Computed values

Q: What does r²SCAN+rVV10 give for single-layer CuBiP$_{2}$Se$_{6}$ with the CuInP$_{2}$S$_{6}$ structure (in a form with the mobile ion in the middle plane, moved towards the other metal, on the polar form's lattice) (remark: not checked against measurements)?
A: The energy relative to the polar form is 28.98 meV per 10-atom cell.

Task: estimate the DFT-r2SCAN result for a CuInP2S6-type monolayer of CuLaP2Se6 (in a form that is antipolar, with alternate rows of cells reversed, on the polar form's lattice) (remark: not checked against measurements).
Answer: energy relative to the polar form -166.00 meV per 10-atom cell